First-principles data

O-site N in HfZrO$_4$ (Pc) (O site, 2 Hf + 2 Zr neighbours at a mean 2.19 Å, net moment 0 μB at charge +7 and 1 μB at charge +6, metastable form at charge +6) was studied in DD-r2SCAN (remark: it has rearranged away from the named sites; one charge is never the lowest (negative U); an unsure charge correction; a lower structure may be missing; such barriers missed their lab check, and real ones can be far lower), where its Marcus barrier for conduction-band electron capture by the +7 charge state equals 0.25 eV. Within HSE, the Ga-Zr pair (Ga$_\text{Si}$–Zr$_\text{Si}$) in alpha-quartz SiO$_2$ (spin state with total moment 1 μB for defect charge 0 and 0 μB for defect charge -1) (remark: the pair isn't bound at some charges; the carrier changes its orbital on the way; such barriers missed their lab check, and real ones can be far lower) is found to have a Marcus barrier for hole capture in charge state -1 of 0.01 eV. Within r²SCAN, the H-O pair (H$_\text{i}$–O$_\text{i}$) in bixbyite In$_2$O$_3$ (total magnetic moment 1 μB for q = +2 and 0 μB for q = +1, metastable configuration at q = +2) (remark: the pair isn't bound at some charges; one charge would lose its carrier to a band; from an extrapolated curve; such barriers missed their lab check, and real ones can be far lower) is found to have a Marcus barrier for conduction-band electron capture by the +2 charge state of 0.36 eV. Within r²SCAN, the N-vacancy pair (N$_\text{O}$–V$_\text{O}$) in monoclinic HfO$_2$ (P2$_1$/c) (O sites with 4 Hf ligands, mean bond length 2.20 Å, and 4 Hf ligands, mean bond length 2.20 Å, net spin moment 0 μB when the charge is -1 and 1 μB when it is -2, metastable geometry at charge -2) (remark: the pair isn't bound at some charges; one charge would lose its carrier to a band; from an extrapolated curve; such barriers missed their lab check, and real ones can be far lower) is found to have a Marcus barrier for conduction-band electron capture by the -1 charge state of 0.27 eV. Within DD-r2SCAN, the C-Ti pair (C$_\text{Si}$–Ti$_\text{Si}$) in beta-Si$_3$N$_4$ (total magnetic moment 1 μB for q = -1 and 0 μB for q = -2, metastable configuration at q = -2) (remark: it has rearranged away from the named sites; a lower electronic state was found; one vibration describes it poorly; such barriers missed their lab check, and real ones can be far lower) is found to have a Marcus barrier for conduction-band electron capture by the -1 charge state of 0.00 eV and a Marcus barrier for hole capture in charge state -2 of 1.38 eV. Ga-site Cu in zinc-blende GaP (spin state with total moment 2 μB for defect charge 0 and 1 μB for defect charge -1) was studied in HSE (remark: the carrier changes its orbital on the way; such barriers missed their lab check, and real ones can be far lower), where its Marcus barrier for hole capture in charge state -1 equals 0.10 eV. The C-vacancy pair (C$_\text{N}$–V$_\text{Al}$) in wurtzite AlN (P6$_3$mc) (spin state with total moment 1 μB for defect charge -1 and 0 μB for defect charge -2) was studied in HISS (remark: one charge is never the lowest (negative U); such barriers missed their lab check, and real ones can be far lower), where its Marcus barrier for conduction-band electron capture by the -1 charge state equals 2.49 eV and its Marcus barrier for hole capture in charge state -2 equals 1.28 eV. Mg-site Nb in MgO (Fm$\bar{3}$m) (spin state with total moment 1 μB for defect charge +2 and 2 μB for defect charge +1) was studied in HISS (remark: the carrier changes its orbital on the way; such barriers missed their lab check, and real ones can be far lower), where its Marcus barrier for conduction-band electron capture by the +2 charge state equals 0.98 eV and its Marcus barrier for hole capture in charge state +1 equals 1.44 eV. Within DD-r2SCAN, the C-vacancy pair (C$_\text{As}$–V$_\text{As}$) in cubic GaAs (total magnetic moment 0 μB for q = 0 and 1 μB for q = -1, metastable configuration at q = 0) (remark: one charge is never the lowest (negative U); other motions may carry the capture; such barriers missed their lab check, and real ones can be far lower) is found to have a Marcus barrier for hole capture in charge state -1 of 0.24 eV. An Y vacancy in cubic Y$_2$O$_3$ (6-fold O-coordinated Y site, mean distance 2.28 Å, total magnetic moment 3 μB for q = +2 and 2 μB for q = +1) was studied in HISS (remark: the spin is unsure; such barriers missed their lab check, and real ones can be far lower), where its Marcus barrier for conduction-band electron capture by the +2 charge state equals 2.38 eV. O-site C in monoclinic ZrO$_2$ (P2$_1$/c) (3-fold Zr-coordinated O site, mean distance 2.09 Å, total magnetic moment 0 μB for q = +4 and 1 μB for q = +3) was studied in HISS (remark: it has rearranged away from the named sites; such barriers missed their lab check, and real ones can be far lower), where its Marcus barrier for conduction-band electron capture by the +4 charge state equals 0.47 eV. Within HSE, Ti-site Mg in rutile TiO$_2$ (P4$_2$/mnm) (spin state with total moment 1 μB for defect charge -1 and 0 μB for defect charge -2) (remark: one charge is never the lowest (negative U); depends on the cell's size; from an extrapolated curve; such barriers missed their lab check, and real ones can be far lower) is found to have a Marcus barrier for conduction-band electron capture by the -1 charge state of 0.51 eV.